Simulation summary

Mo2RhTlO8 [P-3m1] was studied in DFT-r2SCAN, where its volume equals 17.2 Å3/atom.
Co3NiO8 [R-3m] was studied in r2SCAN+U+rVV10 shifted to the HSE06 gap, where its ordinary-ray index of refraction at a wavelength of 589 nm equals 3.63 and its refractive index n in the crystallographic c direction at λ = 589 nm equals 2.71.